First-principles data

With HSE06 on r2SCAN geometries, we obtain for an O atom (neighbours Ga at 1.92 Å (which has 4 O), In at 2.23 Å (4 O), In at 2.23 Å (6 O); 3.18 Å from the defect) at an O vacancy holding one H (charge 0; as H on metal; the missing O was bonded to 1 In and 2 Ga; nearest metals In at 1.5 Å, Ga at 1.8 Å, Zn at 2.3 Å, Ga at 2.8 Å and Zn at 3.7 Å) in amorphous InGaZnO_x (In/Ga/Zn molar ratio 1/2/1) (remark: not checked against measurements; a learned potential made the glass; this form is never the stable one in HSE06) a ¹⁷O isotropic hyperfine coupling constant of -35.9 MHz, a smallest-magnitude ¹⁷O A-tensor principal component of -19.0 MHz, a principal ¹⁷O hyperfine coupling constant of intermediate magnitude of -19.2 MHz and a largest-magnitude principal value of the ¹⁷O hyperfine tensor of -69.4 MHz.
With rev-vdW-DF2, we obtain for (CH3)3CN adlayer on the Mo(321) surface (1.67 nm² cell) (remark: a forced packing, past saturation) a work function of the adsorbate-covered surface at 4.8 per nm² of 3.22 eV, a q_Bader per adsorbate (average, 4.8 nm⁻²) of -0.90 e, a work function of the adsorbate-covered surface at 5.4 per nm² of 3.23 eV and a q_Bader per adsorbate (average, 5.4 nm⁻²) of -0.88 e.
Calculations on the reactant complex of the gas-phase reaction HfI4 + Si(OH)3(Si(OH)3) → Hf(Si(OH)3)I3 + SiI(OH)3 (singlet; second reactant: a molecular model of an oxygen vacancy, which is an Si-Si bond; surface modeled: silica) with PBE0-D3(BJ)//ωB97X-D3(BJ) (remark: not checked against measurements) yield an enthalpy relative to the separated reactants at 298 K of -122.3 kJ mol⁻¹.
With PBEsol + non-self-consistent spin-orbit coupling on rescaled r2SCAN geometries, we obtain for a freestanding (0001) thin film (t = 0.8 nm) of hexagonal MoP in P-6m2 (5 atomic layers, both faces Mo-terminated, with 5.5 H atoms/nm² adsorbed in an ordered layer on the top face) (remark: functionals differ widely on its moments) a N(E_F) per atom of the conductor of 1.37 states/(eV atom).
With transition-state theory on r2SCAN+rVV10, we obtain for the reaction Si-O + NH3 → Si-NH2 + H-O of one molecule with one Si-O bond in amorphous phase of MgSiO3 (at one 1.61 Å bond picked as typical, with the attacked Si bonded to 4 O, and the leaving O to 1 Si and 3 Mg at angles of 82°, 99° and 113° to the bond) (remark: not checked against measurements; a learned potential made the glass; other bonds change too; may be several orders of magnitude too high; the search is unsure in glasses with a metal; includes the molecule's move from another atom, where it may react more easily; the attacked bond doesn't fully break; no tunnelling or back reaction) a log10(k/s⁻¹) at 25 °C, with the molecule already next to the bond of -11.9.
Calculations on near-interface oxygen vacancy in a-Al2O3/a-InGa3Zn2O8 (2.4 Å into the amorphous InGa3Zn2O8 from interface 1, at a site bonded to 2 Ga + 2 Zn) with HSE06 (remark: one site in one model; one charge is only metastable; the glass itself may hold the carrier; includes a wider rearrangement of the stack; not converged with the cell's size; a lower structure may be missing; this method missed its lab check; includes rebonding) yield a Franck–Condon (vertical) transition level from charge +1 to +2, above E_v of a-InGa3Zn2O8 of 1.29 eV, an E(q = +2, geometry of q = +1) − E(q = +2, relaxed geometry) of 1.60 eV and a configuration-coordinate difference ΔQ between the +2 and +1 charge states of 11.7 amu^½ Å.
Calculations on substitutional defect Co_S in an unsupported 2H-WS2 sheet one monolayer thick with r2SCAN+rVV10 yield a stable defect charge q (E_F = midgap) of 0.00 e.
Calculations on Si-N bond breaking by acid hydrolysis (H3O⁺ in water, Si3N4 cluster model Si(NH2)3-NHSi(NH2)3) (3 further explicit waters, etchant at 1 mol/L, an alternative to the lowest path found, associative path) with PBE0-D3(BJ)/SMD//B3LYP-D4 (remark: this method missed its lab check; ωB97M-V's Si-N barriers are far below those from measured etch rates) yield a Gibbs free energy of activation ΔG‡ at 25 °C for the greatest climb from the reactants or any previously reached minimum of 56.9 kJ mol⁻¹.
With r2SCAN, we obtain for Cu interstitial in a-Ni60Nb40 (relaxed from the largest voids, mean over sites) (remark: a learned potential made the glass) a q_Bader(Cu) at the lowest-barrier saddle point of -0.44 e, a QTAIM atomic volume of Cu at the saddle point of the hop with the smallest migration barrier of 12.8 Å^3, a μ(Cu) at the saddle point, lowest-barrier hop of 0.0 Bohr magnetons and a nearest-neighbour distance of Cu at the saddle point of the lowest-barrier hop of 2.29 Å.
Calculations on the gas-phase dissociation iPr-fmd⁺ (rearranged) → (CH3)2CHNCHNC(CH3)2⁺ + H (parent molecule: the neutral radical of the N,N'-diisopropylformamidinato ligand) with ωB97M-V//ωB97X-D3(BJ) (remark: not checked against measurements) yield a dissociation energy at 0 K of 3.88 eV.
With PBEsol, we obtain for YCoIn5 in P4/mmm (r2SCAN structure) an a-axis ρ₀λ figure of merit in the constant-mean-free-path approximation of 16.3 ×10⁻¹⁶ Ω m², a resistivity–mean free path product for transport along c, constant-λ approximation of 25.5 ×10⁻¹⁶ Ω m² and a resistivity scaling figure of merit ρλ (constant-λ approximation, from orientation-averaged σ) of 18.5 ×10⁻¹⁶ Ω m².
Calculations on a Sb(N) center in wurtzite AlN in P63mc (charge 0, atom: N with 5 Al at 1.93 to 2.40 Å, 4.8 Å from the defect) with HSE06 ΔSCF on r2SCAN geometries (remark: such values missed their lab check) yield a N 1s core-electron binding energy shift (ΔCEBE) relative to the pristine lattice of 0.44 eV.